According to r²SCAN on r²SCAN+rVV10 geometries, a free-standing (100) slab of monoclinic (P21/c) Hf0.5Zr0.5O2 with 2 cation layers (Hf and Zr in alternate planes, bare) (remark: not checked against measurements) has a surface energy (mean of both faces) of 1.71 J/m², an energy relative to the bulk monoclinic (P21/c) phase of 1460.0 meV per cation and a magnitude of the difference between its faces' vacuum levels of 0.00 eV.

At the HSE06 on r²SCAN+rVV10 geometries level, a free-standing (-101) slab of monoclinic (P21/c) ZrO2 with 8 cation layers (at +1.5% biaxial strain, bare) (remark: not checked against measurements) shows a surface energy (mean of both faces, relative to the equally strained crystal) of 1.29 J/m², an energy relative to the bulk monoclinic (P21/c) phase without strain of 391.5 meV per cation, an energy of the equally strained crystal that it was cut from relative to the bulk monoclinic (P21/c) phase without strain of 25.8 meV per cation and a magnitude of the difference between its faces' vacuum levels of 0.00 eV.

According to r²SCAN on r²SCAN+rVV10 geometries, a free-standing (-101) slab of monoclinic (P21/c) HfO2 with 8 cation layers (with 4 H2O taken up on each face per 35 Å² cell) (remark: the same calculation in r2SCAN+rVV10 missed its lab check) has a surface energy (mean of both faces, relative to the crystal and free H2O at 0 K) of -0.58 J/m² and an energy change from the bare film (per H2O taken up, negative if favorable) of -1.187 eV.